{"formula": "NbRu(101) [P4/mmm]/WC(10-10) [P-6m2], coincidence cell 2", "xc": "r2SCAN+rVV10", "work of separation (WoS) [J/m²]": 5.14, "shortest film–substrate distance [angstrom]": 2.00, "work function of NbRu minus that of WC [eV]": -1.06}
{"formula": "P4/nmm Bi2OS2(001) on F-43m GaAs(110), fit 2", "xc": "r2SCAN+rVV10", "work of separation (WoS) [J/m²]": 0.467, "shortest film–substrate distance [angstrom]": 2.47, "interfacial dipole shift [eV]": -0.119}
{"formula": "RbH(100) [Fm-3m] deposited on Ga2O3(100) [C2/m]", "xc": "r2SCAN+rVV10 with HSE06 band edges", "valence-band offset (RbH minus Ga2O3) [eV]": 1.65, "conduction-band offset (RbH minus Ga2O3) [eV]": 1.39}
{"formula": "P63/mmc Mg(0001) on I-43d Y2C3(100)", "xc": "r2SCAN+rVV10", "work of separation (WoS) [J/m²]": 1.22, "shortest film–substrate distance [angstrom]": 2.22, "work function of Mg minus that of Y2C3 [eV]": 0.978}
{"formula": "AlxGa1−xN (x = 0.1875)–AlxGa1−xN (x = 0.75) heterointerface, strained to Al0.1875Ga0.8125N (10−10)", "xc": "HSE06 + spin-orbit coupling", "conduction-band offset (Al0.75Ga0.25N minus Al0.1875Ga0.8125N) [eV]": 0.601, "calculated energy gap of Al0.1875Ga0.8125N [eV]": 3.62, "calculated energy gap of Al0.75Ga0.25N [eV]": 4.65}
{"formula": "InSb(110) [F-43m] deposited on ZnWO4(111) [P2/c]", "xc": "r2SCAN+rVV10 with HSE06 band edges", "valence-band offset (InSb minus ZnWO4) [eV]": 3.42, "conduction-band offset (InSb minus ZnWO4) [eV]": -0.843}
{"formula": "P31c Ge3N4(10-10) on P-4m2 InGaP2(100) [zincblende (110)]", "xc": "r2SCAN+rVV10 with HSE06 band edges", "valence-band offset (Ge3N4 minus InGaP2) [eV]": -1.34, "conduction-band offset (Ge3N4 minus InGaP2) [eV]": 0.706}
{"formula": "WTeSe on PtSeTe", "xc": "r2SCAN+rVV10", "E_bind [meV/Å^2]": 15.9, "interface spacing [angstrom]": 3.71, "dipole-induced potential step at the interface [eV]": 0.0526}
{"formula": "P213 FeSi(100) on P63/mmc MoTe2(0001)", "xc": "r2SCAN+rVV10", "work of separation (WoS) [J/m²]": 1.15, "shortest film–substrate distance [angstrom]": 2.44, "interfacial dipole shift [eV]": 0.311}
{"formula": "Cu3Ge(100) [Pmmn]/LaAlO3(0001) [R-3c]", "xc": "r2SCAN+rVV10", "shortest film–substrate distance [angstrom]": 1.99, "interfacial dipole shift [eV]": 1.46}
{"formula": "Li2O(111) [Fm-3m] deposited on MoTe2(0001) [P63/mmc]", "xc": "r2SCAN+rVV10 with HSE06 band edges", "valence-band offset (Li2O minus MoTe2) [eV]": 0.0518, "conduction-band offset (Li2O minus MoTe2) [eV]": 5.51}
{"formula": "orthorhombic GaZn2O2N(100) slab", "sg": "Cmc21, no. 36", "xc": "r2SCAN+rVV10", "ionization energy [eV]": 5.77}